Simulation summary

1. rutile SnO2 (space group P42/mnm), N on O's site, charge +2, spin 1/2, about C1 symmetry, nucleus: Sn with 6 O at 2.01 to 2.20 Å, 2.93 Å from the atom with the most spin: HSE06 (remark: this charge is never the stable one; the isotropic part lacks core polarization) A(¹¹⁹Sn) principal value (smallest in magnitude) -173 MHz, A(¹¹⁹Sn) principal value (middle in magnitude) -174 MHz, tin-119 hyperfine tensor eigenvalue with the largest absolute value -227 MHz